1. low-density a-InGaZnO$_{4}$ (ρ = 5.24 g/cm³), O atom (bonded to 1 In, 1 Ga and 1 Zn; 3.62 Å from the defect) at an O vacancy holding one H (charge +1; as H on metal; the missing O was bonded to 1 In and 2 Zn; nearest metals Zn at 1.8 Å, In at 2.2 Å, Zn at 2.9 Å, Ga at 3.1 Å and Ga at 3.2 Å): HSE06 on r2SCAN geometries (remark: such values missed their lab check; a learned potential made the glass) electric quadrupole coupling constant C_Q of the O-17 nucleus 4.41 MHz